1. reaction Ru(cymene)(tmm)* → Ru(CH2C(CH)CH2)(cymene)* + H* on Ru(0001) precovered with 10.1 H per nm², 1.59 nm² cell, cymene: p-cymene, tmm: trimethylenemethane: harmonic transition-state theory on rev-vdW-DF2 (remark: this method missed its lab check on clean surfaces' barriers; the search may have missed a lower arrangement of the layer; may be too fast, as any rise to the separated fragments isn't counted) log10 of the forward rate coefficient in s⁻¹ at 200 °C 12.3, log10 of the forward rate coefficient in s⁻¹ at 300 °C 12.5, log10 of the forward rate coefficient in s⁻¹ at 400 °C 12.6